Simulation summary

Task: estimate the rev-vdW-DF2 result for Ag4NaCl5 [#139].
Answer: conduction-band effective mass 0.29 m_0

Task: estimate the BEEF-vdW result for MgBa2O3 [#71].
Answer: conduction-band effective mass 0.55 m_0

Task: estimate the LDA+U result for Pd2GeO6 [C2/m].
Answer: conduction-band effective mass 0.90 m_0

Task: estimate the vdW-DF2 result for SrCa2I6 [#189].
Answer: conduction-band effective mass 0.34 m_0

Task: estimate the rev-vdW-DF2 result for CuNCO [#11].
Answer: conduction-band effective mass 1.21 m_0

Task: estimate the r²SCAN result for Cd2PbRb2S4 [#12].
Answer: conduction-band effective mass 0.53 m_0

Q: What does rMGGAC give for SnBeLi2S4 [#82] (remark: doubtful)?
A: The conduction-band effective mass is 0.61 m_0.

Task: estimate the HSE06 result for ZrAg3NaSe4 [#215].
Answer: conduction-band effective mass 0.32 m_0

Q: What does r²SCAN+D4 give for Al4AsSb3 [#25]?
A: The conduction-band effective mass is 0.23 m_0.

Task: estimate the LDA result for PtSnHfSe6 [#146].
Answer: conduction-band effective mass 1.13 m_0

Q: What does r²SCAN-L give for Mg3BeSeTe3 [Pmm2]?
A: The conduction-band effective mass is 0.28 m_0.

Task: estimate the TASK result for GaInMnTe4 [#82] (remark: not the ground state).
Answer: conduction-band effective mass 0.59 m_0

Task: estimate the PBEsol result for Cd3Mg2Se3Te2 [#160].
Answer: conduction-band effective mass 0.08 m_0

Q: What does r²SCAN give for InGeO3 [P-31m]?
A: The conduction-band effective mass is 0.25 m_0.

Task: estimate the r²SCAN+rVV10 result for LiSr2AsO [P4/mmm] (remark: doubtful: the gap is so narrow that the bands may be inverted).
Answer: conduction-band effective mass 0.19 m_0

Task: estimate the AM05 result for KRbRuO2Cl4 [I-4m2] (remark: doubtful).
Answer: conduction-band effective mass 8.55 m_0

Task: estimate the PBEsol result for Au2Cs6IBr3 [#5].
Answer: conduction-band effective mass 0.60 m_0

Q: What does r²SCAN give for Li2GeSe2Te [Imm2]?
A: The conduction-band effective mass is 0.32 m_0.

Q: What does PBEsol give for ScCsSe2 [#166]?
A: The conduction-band effective mass is 0.50 m_0.

Q: What does r²SCAN give for HgSbOSe [#5]?
A: The conduction-band effective mass is 0.61 m_0.

Q: What does LDA+U give for CdB2SiO6 [R-3]?
A: The conduction-band effective mass is 0.61 m_0.

Q: What does AK13 give for Mg2GeSiSb4 [#82]?
A: The conduction-band effective mass is 0.35 m_0.

Q: What does PBEsol give for Ag3CuNa2Cl6 [#5]?
A: The conduction-band effective mass is 0.33 m_0.

Q: What does r²SCAN give for HfPtSn2S8 [C2/m]?
A: The conduction-band effective mass is 0.41 m_0.